Calculated properties

Ti4AgZn (P4/mmm)
functional: AM05
density of states within about 0.4 eV of the Fermi level: 0.791 states/eV per atom

Sr2Pt2AlGa3Si2 (C2)
functional: SG4
density of states within about 0.4 eV of the Fermi level: 0.390 states/eV per atom
energy of mixing from SrPtAl2Si and SrPtGa2Si in the I4mm structure: 3.232 meV/atom

Co3NiCu4 (Amm2)
functional: r2SCAN+rVV10
density of states within about 0.4 eV of the Fermi level: 0.716 states/eV per atom
spin polarisation near the Fermi level: -60.79 %
largest spin moment on one atom: 1.960 μB

TaAl7 (Fm-3m), Pb_{Al} (next to 10 Al and 2 Ta), 1 out of 56
functional: r2SCAN
density of states within about 0.4 eV of the Fermi level: 0.570 states/eV per atom

La2Ga2Sn (P4/mbm), neutral La-on-Ga antisite, 30-atom cell
functional: PBEsol
density of states within about 0.4 eV of the Fermi level: 0.683 states/eV per atom

Sc3GaN (Pm-3m), N_{Ga}[0], 35-site supercell
functional: HISS
density of states within about 0.4 eV of the Fermi level: 0.437 states/eV per atom

Y2Pt3PdGa2 (P3m1), neutral Y-on-Pt antisite (next to 3 Ga, 1 Pd, 3 Pt and 4 Y), 32-atom cell
functional: PBEsol
density of states within about 0.4 eV of the Fermi level: 0.491 states/eV per atom

Sc6PtTe2 (P31m), V_{Sc}[0] (12-fold site), 27-site supercell
functional: HSE06
density of states within about 0.4 eV of the Fermi level: 0.664 states/eV per atom

WMo5Co7 (R3m), Hf_{W}, 1 out of 4
functional: r2SCAN
density of states within about 0.4 eV of the Fermi level: 1.062 states/eV per atom
spin polarisation near the Fermi level: -21.17 %
net spin moment of the cell: 45.92 μB
largest spin moment on one atom: 1.859 μB

Pt2Si (I4/mmm), Mn substituting for Pt, 1 in 16
functional: HSEsol
density of states within about 0.4 eV of the Fermi level: 0.139 states/eV per atom

CaIn2Bi (P4/mmm), V_{In}[0], 32-site supercell
functional: HSE12
density of states within about 0.4 eV of the Fermi level: 0.364 states/eV per atom

orthorhombic LaTiO3 (Pnma), Cd substituting for La, 25% Cd
functional: PBEsol
density of states within about 0.4 eV of the Fermi level: 0.435 states/eV per atom